Computed values

With r2SCAN+rVV10, we obtain for the reaction O-SiH(NMe2)2* + H2O2 → O-Si(NMe2)2(OH)* + H2O (oxidant's insertion; following O-H* + SiH(NMe2)3 → O-SiH(NMe2)2* + HNMe2; the grafted Si is bonded to one O of the surface) on α-cristobalite SiO2(101) with 4.9 single Si-OH groups per nm² (slab model with a 1.63 nm² lateral cell) (remark: not checked against measurements) an activation barrier (from the adsorbed state) of 0.88 eV, a transition-state energy (relative to the separated reactants) of 0.12 eV and a reverse barrier (from the adsorbed products) of 5.51 eV.